A sheet of Hf₂ZrSe₄STe was studied in PBE, where its E_mix (reference: Hf₂ZrS₅Te and Hf₂ZrSe₅Te sheets of the same type) equals 1.594 meV/atom.